Calculated properties

OH-covered Cu₂O(100) (5.6 bridging OH per nm²), a model for native Cu oxide, isopropoxodimethylaluminium adsorbed, surface cell area 1.43 nm² / r2SCAN+rVV10 (remark: includes a rearrangement of the surface) / shortest distance from the molecule's Al to the surface's O 1.84 Å / shortest distance from the molecule's O to the surface's Cu 1.89 Å / shortest distance from the molecule's O to the surface's H 2.06 Å / elongation of the molecule's most stretched Al-O bond on adsorption 8 % / net Bader charge of the adsorbed molecule 0.12 e
SiOCH model surface of methylated a-SiO₂ (2.8 Si-CH₃/nm², 1.4 OH/nm²), triethylaluminium adsorbed, surface cell area 1.45 nm² / r2SCAN+rVV10 (remark: one patch of a glass that a learned potential made; the slab may have a lower form) / shortest distance from the molecule's Al to the surface's O 2.02 Å / net Bader charge of the adsorbed molecule 0.03 e